Compound & Symmetry & Theory & Result \\
\hline
AlIn$_{2}$As$_{3}$ & C222$_{1}$, No. 20 & r2SCAN & density 5.043 g/cm3; ⟨d$_{NN}$⟩ 2.524 Å; lattice parameter a 5.964 Å; b-axis length 17.85 Å; c-axis lattice parameter 5.957 Å; average of the 4 shortest interatomic distances from the As site 2.582 Å \\
PdMo$_{8}$ & I4/mmm, No. 139 & PBEsol & density 10.51 g/cm3; ⟨d$_{NN}$⟩ 2.668 Å; lattice parameter a 9.361 Å; c-axis lattice parameter 3.151 Å; mean radius of the first coordination shell around the molybdenum site 2.818 Å \\
CoCaAgH$_{6}$ & F-43m, No. 216 & r2SCAN & density 4.513 g/cm3; ⟨d$_{NN}$⟩ 1.725 Å; lattice parameter a 6.792 Å; average of the 12 shortest interatomic distances from the Ag site 2.407 Å \\
SrAu$_{4}$As$_{2}$ & R-3m, No. 166 & r2SCAN & density 11.53 g/cm3; ⟨d$_{NN}$⟩ 2.708 Å; lattice parameter a 4.552 Å; c-axis lattice parameter 24.70 Å; mean radius of the first coordination shell around the gold site 2.908 Å \\
HfYGe & P4/nmm, No. 129 & r2SCAN & density 8.249 g/cm3; ⟨d$_{NN}$⟩ 2.954 Å; lattice parameter a 4.175 Å; c-axis lattice parameter 7.853 Å; average of the 8 shortest interatomic distances from the Hf site 2.935 Å \\
La6As2SbBi2P & C2/m & r2SCAN & density 6.588 g/cm3; ⟨d$_{NN}$⟩ 3.130 Å; lattice parameter a 19.72 Å; b-axis length 4.491 Å; c-axis lattice parameter 9.078 Å; conventional unit-cell parameter β 103.0 deg \\
BaRaZrSnO6 & F-43m & HSE06 & density 7.636 g/cm3; ⟨d$_{NN}$⟩ 2.255 Å; lattice parameter a 8.350 Å; mean separation ⟨d⟩ between radium and its 12 closest neighbors 2.952 Å; mean separation ⟨d⟩ between barium and its 12 closest neighbors 2.952 Å \\
InZn$_{2}$MgCa & I-4m2, No. 119 & r2SCAN & density 4.660 g/cm3; ⟨d$_{NN}$⟩ 2.733 Å; lattice parameter a 4.374 Å; c-axis lattice parameter 11.55 Å; average of the 4 shortest interatomic distances from the In site 2.757 Å \\